Relaxed structures from a DFT study of interstitial Ca at the Frank partial of interstitial type in Si (Fd-3m)

They can include metastable forms and reference structures, such as a clean host or a free molecule. Learned potentials proposed many of the starting structures, and made any amorphous part.

The host after the guest has left (Si624), relaxed in r2SCAN:
624
Lattice="20.0514 -20.3168 -0.0005 20.2121 20.3168 -0.0013 0 0 15.3992" pbc="T T T"
Si 25.359 -12.407 0.025
Si 18.641 -9.777 0.017
Si 20.887 -9.041 0.043
Si 14.146 -6.747 0.035
Si 23.366 5.907 0.046
Si 18.809 9.013 0.032
Si 21.057 9.764 0.001
Si 14.335 12.395 0.032
Si 25.373 -10.066 0.067
Si 27.659 -9.541 0.115
Si 27.651 -7.162 0.139
Si 20.898 -6.698 0.086
Si 23.172 -6.033 0.113
Si 16.377 -5.893 0.066
Si 16.383 -3.516 0.12
Si 11.8 -2.805 0.116
Si 18.659 -2.746 0.137
Si 21.068 2.739 0.143
Si 23.365 3.503 0.141
Si 16.466 3.598 0.144
Si 16.51 5.974 0.1
Si 9.784 6.551 0.138
Si 18.792 6.661 0.071
Si 12.05 7.133 0.126
Si 12.044 9.514 0.114
Si 14.328 10.05 0.064
Si 29.913 -6.574 0.156
Si 29.921 -4.177 0.22
Si 23.19 -3.675 0.16
Si 25.468 -3.026 0.196
Si 18.706 -0.373 0.2
Si 20.98 0.361 0.211
Si 14.176 2.891 0.172
Si 9.762 4.157 0.18
Si 14.177 0.471 0.283
Si 25.39 -0.663 0.355
Si 11.915 -0.293 0.425
Si 27.677 4.101 0.424
Si 27.545 0.133 0.809
Si 8.295 -1.333 1.468
Si 31.341 1.377 1.51
Si 6.007 -1.133 1.592
Si 33.633 1.153 1.629
Si 26.906 6.142 1.622
Si 35.816 -1.943 1.747
Si 33.701 -1.112 1.674
Si 5.947 1.128 1.651
Si 3.835 1.952 1.738
Si 37.794 1.974 1.744
Si 22.077 18.349 1.728
Si 19.731 -19.151 1.755
Si 17.551 -16.001 1.842
Si 6.381 -4.756 1.83
Si 8.501 -3.627 1.832
Si 26.971 2.353 1.782
Si 31.176 3.686 1.841
Si 33.305 4.794 1.847
Si 28.933 7.36 1.82
Si 26.614 13.237 1.848
Si 22.123 16.008 1.825
Si 19.928 19.155 1.751
Si 24.116 -16.067 1.872
Si 19.748 -15.214 1.858
Si 26.445 -13.262 1.949
Si 13.092 -13.194 1.858
Si 19.751 -12.884 1.899
Si 15.273 -12.232 1.887
Si 21.986 -12.162 1.923
Si 15.274 -9.876 1.921
Si 10.846 -9.517 1.872
Si 17.499 -9.034 1.947
Si 10.868 -7.154 1.874
Si 33.317 -4.737 1.918
Si 35.612 -4.247 1.878
Si 6.362 4.731 1.901
Si 22.21 9.021 1.925
Si 28.927 9.699 1.858
Si 24.43 9.903 1.892
Si 17.706 12.149 1.919
Si 24.432 12.258 1.871
Si 19.94 12.878 1.888
Si 19.93 15.211 1.85
Si 28.744 -10.457 2.043
Si 22.004 -9.83 1.966
Si 24.28 -9.213 1.996
Si 24.294 -6.856 2.038
Si 17.505 -6.676 1.991
Si 12.989 -6.012 1.965
Si 19.762 -5.919 2.016
Si 12.97 -3.583 2.033
Si 24.536 2.512 1.999
Si 19.94 5.882 1.996
Si 22.207 6.654 1.96
Si 15.4 6.82 2.022
Si 8.699 7.483 2.049
Si 15.417 9.184 1.989
Si 17.693 9.813 1.956
Si 10.959 10.429 2.045
Si 13.249 13.252 1.959
Si 31 -7.51 2.065
Si 26.577 -6.253 2.075
Si 26.605 -3.86 2.123
Si 19.779 -3.563 2.063
Si 22.057 -2.866 2.09
Si 15.23 -2.735 2.053
Si 17.571 0.415 2.134
Si 17.611 2.791 2.072
Si 10.799 3.152 2.139
Si 19.905 3.517 2.052
Si 13.079 3.795 2.087
Si 13.119 6.201 2.053
Si 28.898 -3.269 2.219
Si 22.029 -0.506 2.16
Si 15.305 -0.341 2.182
Si 24.272 0.171 2.231
Si 10.878 0.717 2.426
Si 28.796 -0.899 2.59
Si 8.823 -0.066 3.332
Si 30.828 0.07 3.363
Si 5.027 -1.921 3.539
Si 32.512 -1.591 3.6
Si 2.87 -1.158 3.643
Si 7.149 1.596 3.57
Si 34.625 1.939 3.569
Si 20.746 -18.349 3.684
Si 5.175 -4.209 3.745
Si 36.824 -1.147 3.67
Si 2.834 1.154 3.662
Si 36.782 1.167 3.658
Si 25.686 6.649 3.696
Si 18.912 18.351 3.679
Si 20.824 -16.009 3.778
Si 23.043 -15.274 3.8
Si 16.459 -15.233 3.773
Si 23.077 -12.962 3.845
Si 16.433 -12.911 3.808
Si 18.645 -12.11 3.829
Si 11.958 -10.224 3.801
Si 14.119 -9.165 3.848
Si 9.708 -6.529 3.791
Si 9.724 -4.141 3.781
Si 32.236 -3.883 3.846
Si 7.448 3.878 3.823
Si 29.927 4.144 3.771
Si 34.5 4.233 3.763
Si 23.412 5.841 3.834
Si 29.977 6.56 3.754
Si 32.118 7.725 3.777
Si 25.633 9.097 3.756
Si 21.06 9.76 3.847
Si 27.75 10.262 3.786
Si 21.054 12.104 3.813
Si 27.782 12.627 3.778
Si 23.262 12.925 3.788
Si 16.613 12.954 3.842
Si 23.22 15.246 3.756
Si 16.633 15.269 3.803
Si 18.849 16.008 3.771
Si 25.358 -12.41 3.877
Si 25.372 -10.071 3.92
Si 18.647 -9.771 3.87
Si 20.895 -9.031 3.896
Si 14.132 -6.773 3.889
Si 20.912 -6.683 3.939
Si 16.364 -5.908 3.92
Si 23.41 3.447 3.912
Si 16.511 5.974 3.948
Si 18.794 6.66 3.916
Si 18.81 9.012 3.88
Si 14.327 10.049 3.914
Si 14.335 12.393 3.882
Si 27.658 -9.548 3.969
Si 27.654 -7.172 3.997
Si 29.924 -6.61 4.025
Si 23.192 -6.007 3.968
Si 23.226 -3.637 4.014
Si 16.373 -3.528 3.974
Si 11.798 -2.808 3.968
Si 18.649 -2.756 3.992
Si 27.948 2.582 3.965
Si 21.088 2.717 3.955
Si 14.175 2.891 4.022
Si 16.465 3.598 3.992
Si 9.762 4.157 4.03
Si 9.784 6.552 3.988
Si 12.05 7.133 3.976
Si 12.044 9.513 3.966
Si 29.939 -4.231 4.104
Si 25.516 -2.951 4.057
Si 18.689 -0.382 4.061
Si 20.958 0.346 4.071
Si 14.176 0.47 4.134
Si 25.505 -0.544 4.179
Si 11.914 -0.295 4.276
Si 27.803 0.141 4.436
Si 8.294 -1.335 5.318
Si 6.006 -1.132 5.441
Si 31.348 1.339 5.358
Si 33.719 -1.12 5.525
Si 5.947 1.128 5.5
Si 33.643 1.143 5.472
Si 19.729 -19.151 5.604
Si 35.83 -1.95 5.599
Si 3.835 1.952 5.588
Si 37.793 1.974 5.591
Si 22.073 18.353 5.576
Si 19.924 19.156 5.6
Si 24.116 -16.067 5.723
Si 17.552 -16.001 5.693
Si 19.748 -15.213 5.709
Si 13.075 -13.205 5.702
Si 19.754 -12.883 5.749
Si 15.261 -12.235 5.732
Si 10.811 -9.57 5.724
Si 10.855 -7.191 5.724
Si 6.379 -4.76 5.678
Si 35.616 -4.252 5.73
Si 8.498 -3.629 5.682
Si 31.16 3.647 5.682
Si 33.285 4.784 5.689
Si 26.754 5.981 5.714
Si 28.849 7.203 5.699
Si 28.892 9.589 5.708
Si 24.462 9.835 5.692
Si 24.446 12.212 5.69
Si 19.938 12.878 5.734
Si 26.611 13.231 5.694
Si 19.927 15.211 5.699
Si 22.118 16.014 5.67
Si 26.446 -13.263 5.8
Si 21.989 -12.159 5.774
Si 15.273 -9.878 5.77
Si 22.009 -9.826 5.818
Si 24.285 -9.205 5.847
Si 17.501 -9.027 5.797
Si 17.515 -6.666 5.841
Si 12.976 -6.031 5.816
Si 33.322 -4.739 5.771
Si 26.745 3.526 5.83
Si 6.362 4.731 5.752
Si 19.958 5.874 5.827
Si 22.24 6.625 5.771
Si 22.226 8.996 5.754
Si 15.417 9.184 5.839
Si 17.693 9.812 5.803
Si 17.705 12.149 5.768
Si 13.251 13.25 5.811
Si 28.746 -10.458 5.897
Si 31.006 -7.523 5.933
Si 24.304 -6.845 5.89
Si 26.585 -6.237 5.925
Si 19.777 -5.898 5.866
Si 12.964 -3.595 5.884
Si 19.805 -3.536 5.912
Si 22.092 -2.814 5.938
Si 15.223 -2.741 5.905
Si 24.484 2.699 5.897
Si 17.621 2.789 5.913
Si 19.924 3.51 5.88
Si 13.08 3.795 5.938
Si 13.119 6.201 5.904
Si 15.4 6.82 5.87
Si 8.7 7.482 5.9
Si 10.963 10.421 5.904
Si 26.617 -3.837 5.975
Si 22.116 -0.439 5.997
Si 15.298 -0.345 6.035
Si 17.562 0.413 5.989
Si 10.8 3.152 5.989
Si 28.899 -3.218 6.064
Si 24.386 0.308 6.061
Si 10.878 0.717 6.275
Si 28.822 -0.808 6.411
Si 8.823 -0.065 7.179
Si 30.86 0.07 7.238
Si 5.024 -1.919 7.386
Si 7.149 1.597 7.42
Si 34.627 1.936 7.415
Si 20.742 -18.349 7.534
Si 32.533 -1.593 7.455
Si 2.868 -1.156 7.491
Si 36.826 -1.147 7.524
Si 2.831 1.155 7.512
Si 36.785 1.167 7.506
Si 18.914 18.35 7.532
Si 20.824 -16.008 7.629
Si 16.451 -15.234 7.62
Si 9.705 -6.535 7.637
Si 5.171 -4.207 7.589
Si 9.723 -4.145 7.628
Si 29.957 4.164 7.641
Si 34.49 4.228 7.608
Si 29.99 6.559 7.626
Si 25.588 6.756 7.642
Si 32.123 7.724 7.63
Si 25.595 9.16 7.644
Si 27.745 10.252 7.63
Si 27.783 12.619 7.619
Si 23.266 12.912 7.606
Si 23.221 15.237 7.586
Si 18.85 16.007 7.622
Si 23.044 -15.272 7.651
Si 23.082 -12.96 7.694
Si 16.428 -12.911 7.653
Si 25.362 -12.406 7.726
Si 18.642 -12.108 7.675
Si 11.957 -10.228 7.651
Si 18.65 -9.767 7.718
Si 14.118 -9.165 7.695
Si 20.898 -9.022 7.744
Si 14.133 -6.774 7.737
Si 32.238 -3.88 7.697
Si 7.449 3.877 7.673
Si 23.352 5.891 7.729
Si 18.814 9.009 7.722
Si 21.066 9.749 7.679
Si 21.057 12.095 7.652
Si 14.336 12.395 7.736
Si 16.614 12.953 7.694
Si 16.634 15.267 7.657
Si 25.376 -10.064 7.77
Si 27.662 -9.538 7.819
Si 27.657 -7.158 7.848
Si 20.921 -6.672 7.788
Si 23.2 -5.988 7.816
Si 16.368 -5.904 7.768
Si 16.38 -3.525 7.822
Si 11.796 -2.811 7.817
Si 18.658 -2.748 7.839
Si 21.054 2.735 7.827
Si 27.897 2.807 7.833
Si 23.334 3.511 7.809
Si 16.473 3.597 7.837
Si 16.517 5.973 7.792
Si 9.786 6.55 7.839
Si 18.802 6.656 7.753
Si 12.052 7.131 7.83
Si 12.046 9.512 7.823
Si 14.328 10.05 7.765
Si 29.922 -6.581 7.876
Si 23.24 -3.613 7.862
Si 25.526 -2.909 7.902
Si 18.709 -0.376 7.903
Si 20.986 0.363 7.91
Si 14.181 2.89 7.869
Si 9.764 4.156 7.88
Si 29.934 -4.188 7.954
Si 25.519 -0.487 8.021
Si 14.173 0.47 7.986
Si 11.912 -0.296 8.127
Si 27.777 0.285 8.212
Si 8.293 -1.333 9.164
Si 31.371 1.35 9.223
Si 6.005 -1.132 9.288
Si 5.946 1.128 9.349
Si 33.659 1.149 9.327
Si 33.723 -1.113 9.386
Si 3.833 1.952 9.438
Si 37.79 1.974 9.443
Si 22.074 18.348 9.422
Si 19.727 -19.151 9.455
Si 17.544 -16 9.541
Si 6.378 -4.754 9.52
Si 8.498 -3.626 9.527
Si 35.832 -1.948 9.455
Si 31.176 3.655 9.55
Si 33.296 4.785 9.548
Si 24.418 9.913 9.548
Si 24.425 12.265 9.539
Si 26.609 13.239 9.533
Si 19.931 15.206 9.546
Si 22.122 16.006 9.509
Si 19.925 19.154 9.452
Si 24.117 -16.068 9.572
Si 19.744 -15.211 9.557
Si 26.448 -13.262 9.65
Si 13.083 -13.203 9.553
Si 19.758 -12.88 9.594
Si 15.267 -12.232 9.581
Si 21.992 -12.154 9.62
Si 15.276 -9.875 9.617
Si 10.813 -9.563 9.572
Si 17.504 -9.023 9.644
Si 10.856 -7.185 9.572
Si 33.317 -4.732 9.627
Si 35.613 -4.25 9.582
Si 6.363 4.732 9.601
Si 26.727 6.06 9.597
Si 28.846 7.229 9.555
Si 22.203 9.025 9.616
Si 28.89 9.608 9.558
Si 17.697 9.809 9.65
Si 17.708 12.146 9.617
Si 19.943 12.872 9.579
Si 28.747 -10.456 9.745
Si 22.014 -9.82 9.665
Si 24.289 -9.195 9.695
Si 24.309 -6.831 9.737
Si 17.52 -6.662 9.689
Si 12.978 -6.028 9.662
Si 19.782 -5.891 9.714
Si 12.966 -3.593 9.731
Si 19.903 3.52 9.749
Si 19.931 5.885 9.689
Si 22.192 6.659 9.65
Si 15.406 6.819 9.718
Si 8.701 7.483 9.749
Si 15.421 9.183 9.688
Si 13.25 13.256 9.664
Si 31.001 -7.5 9.785
Si 26.589 -6.213 9.772
Si 26.62 -3.804 9.821
Si 19.812 -3.527 9.76
Si 22.1 -2.799 9.787
Si 15.227 -2.739 9.752
Si 22.126 -0.421 9.846
Si 17.575 0.416 9.834
Si 24.482 2.74 9.755
Si 17.612 2.792 9.77
Si 10.802 3.152 9.838
Si 26.733 3.621 9.767
Si 13.084 3.794 9.787
Si 13.124 6.198 9.753
Si 10.961 10.435 9.754
Si 28.888 -3.138 9.907
Si 15.306 -0.344 9.882
Si 24.392 0.343 9.911
Si 10.876 0.717 10.125
Si 28.788 -0.688 10.245
Si 8.821 -0.065 11.028
Si 30.847 0.101 11.103
Si 5.026 -1.919 11.235
Si 32.516 -1.576 11.306
Si 2.868 -1.162 11.34
Si 7.147 1.596 11.269
Si 34.628 1.94 11.278
Si 20.744 -18.349 11.383
Si 5.174 -4.207 11.438
Si 36.827 -1.146 11.38
Si 2.831 1.151 11.361
Si 36.784 1.168 11.362
Si 23.216 15.255 11.441
Si 18.914 18.349 11.384
Si 20.824 -16.007 11.476
Si 23.044 -15.271 11.498
Si 16.452 -15.232 11.474
Si 23.08 -12.959 11.543
Si 16.443 -12.909 11.496
Si 18.653 -12.105 11.521
Si 11.964 -10.214 11.499
Si 14.124 -9.157 11.542
Si 7.57 -7.67 11.465
Si 9.707 -6.519 11.482
Si 9.723 -4.134 11.475
Si 7.449 3.877 11.522
Si 29.961 4.205 11.496
Si 34.488 4.233 11.472
Si 29.997 6.595 11.477
Si 25.538 6.882 11.457
Si 32.136 7.74 11.478
Si 25.567 9.252 11.478
Si 21.055 9.763 11.544
Si 27.741 10.291 11.472
Si 21.052 12.106 11.51
Si 23.255 12.938 11.465
Si 16.617 12.953 11.543
Si 16.636 15.269 11.506
Si 18.854 16.005 11.47
Si 25.361 -12.404 11.574
Si 25.377 -10.063 11.616
Si 18.654 -9.765 11.565
Si 20.902 -9.019 11.592
Si 14.137 -6.767 11.584
Si 20.923 -6.669 11.635
Si 16.371 -5.9 11.615
Si 32.224 -3.864 11.551
Si 23.341 5.917 11.583
Si 16.511 5.974 11.648
Si 18.791 6.661 11.617
Si 18.807 9.013 11.579
Si 14.33 10.05 11.614
Si 14.338 12.395 11.584
Si 27.664 -9.536 11.664
Si 27.656 -7.154 11.689
Si 29.912 -6.543 11.725
Si 23.202 -5.983 11.664
Si 23.241 -3.606 11.71
Si 16.382 -3.52 11.67
Si 11.798 -2.806 11.664
Si 18.66 -2.744 11.686
Si 21.059 2.745 11.684
Si 14.178 2.89 11.722
Si 23.343 3.528 11.674
Si 16.468 3.598 11.694
Si 9.764 4.157 11.729
Si 9.787 6.551 11.687
Si 12.053 7.132 11.676
Si 12.047 9.512 11.667
Si 29.909 -4.127 11.808
Si 25.525 -2.893 11.751
Si 18.716 -0.371 11.753
Si 20.994 0.371 11.763
Si 14.176 0.47 11.832
Si 27.885 2.905 11.775
Si 25.512 -0.465 11.876
Si 11.914 -0.294 11.974
Si 27.743 0.365 12.096
Si 8.293 -1.33 13.015
Si 6.005 -1.133 13.139
Si 31.351 1.382 13.094
Si 33.703 -1.105 13.24
Si 5.946 1.127 13.199
Si 33.641 1.159 13.184
Si 19.73 -19.152 13.305
Si 35.816 -1.941 13.305
Si 3.833 1.951 13.286
Si 37.794 1.975 13.295
Si 22.078 18.348 13.278
Si 19.929 19.154 13.302
Si 24.115 -16.068 13.42
Si 17.552 -16 13.39
Si 19.749 -15.212 13.406
Si 13.113 -13.19 13.389
Si 19.754 -12.882 13.446
Si 15.289 -12.226 13.421
Si 10.823 -9.536 13.417
Si 10.858 -7.166 13.418
Si 6.379 -4.748 13.373
Si 35.612 -4.245 13.428
Si 8.5 -3.623 13.378
Si 31.137 3.698 13.424
Si 6.362 4.732 13.45
Si 33.284 4.796 13.408
Si 26.679 6.236 13.376
Si 28.86 7.295 13.396
Si 28.895 9.657 13.398
Si 24.408 9.946 13.406
Si 24.419 12.289 13.394
Si 19.941 12.878 13.436
Si 26.61 13.248 13.387
Si 19.931 15.21 13.399
Si 22.124 16.006 13.372
Si 26.446 -13.261 13.498
Si 21.989 -12.158 13.47
Si 15.284 -9.868 13.463
Si 22.009 -9.825 13.514
Si 24.286 -9.202 13.542
Si 17.51 -9.021 13.491
Si 17.52 -6.659 13.536
Si 12.983 -6.018 13.511
Si 33.316 -4.73 13.47
Si 19.935 5.886 13.547
Si 22.2 6.66 13.517
Si 22.204 9.029 13.474
Si 15.418 9.184 13.539
Si 17.694 9.812 13.505
Si 17.707 12.149 13.469
Si 13.249 13.258 13.51
Si 28.746 -10.455 13.592
Si 30.999 -7.503 13.616
Si 24.303 -6.842 13.583
Si 26.587 -6.229 13.614
Si 19.781 -5.891 13.562
Si 12.967 -3.586 13.579
Si 19.811 -3.525 13.608
Si 22.098 -2.801 13.636
Si 15.228 -2.736 13.601
Si 17.614 2.793 13.623
Si 24.509 2.769 13.623
Si 19.909 3.521 13.607
Si 13.08 3.794 13.637
Si 26.692 3.862 13.641
Si 13.12 6.199 13.603
Si 15.401 6.82 13.572
Si 8.7 7.484 13.597
Si 10.96 10.433 13.594
Si 26.609 -3.826 13.66
Si 22.135 -0.416 13.701
Si 15.305 -0.342 13.73
Si 17.571 0.417 13.681
Si 10.799 3.152 13.688
Si 28.853 -3.086 13.785
Si 24.408 0.34 13.785
Si 10.878 0.717 13.975
Si 28.684 -0.576 14.19
Si 8.822 -0.066 14.88
Si 30.809 0.109 14.954
Si 5.028 -1.921 15.088
Si 7.147 1.596 15.119
Si 34.628 1.939 15.127
Si 20.745 -18.349 15.233
Si 32.483 -1.576 15.151
Si 2.871 -1.16 15.193
Si 36.827 -1.146 15.225
Si 2.833 1.152 15.212
Si 36.784 1.168 15.211
Si 18.914 18.35 15.232
Si 20.825 -16.008 15.327
Si 23.044 -15.273 15.348
Si 16.458 -15.234 15.32
Si 11.996 -10.154 15.344
Si 7.572 -7.662 15.319
Si 9.711 -6.516 15.336
Si 5.176 -4.21 15.294
Si 9.725 -4.132 15.327
Si 34.5 4.232 15.313
Si 30.111 6.763 15.301
Si 25.539 6.938 15.303
Si 32.223 7.825 15.313
Si 25.562 9.29 15.334
Si 27.749 10.301 15.329
Si 23.263 12.925 15.337
Si 23.221 15.246 15.304
Si 18.852 16.007 15.322
Si 23.078 -12.961 15.393
Si 16.43 -12.913 15.354
Si 18.642 -12.114 15.375
Si 14.149 -9.129 15.391
Si 32.229 -3.871 15.395
Si 7.448 3.877 15.371
Si 30.01 4.437 15.38
Si 21.054 12.107 15.364
Si 16.614 12.955 15.392
Si 16.634 15.271 15.354
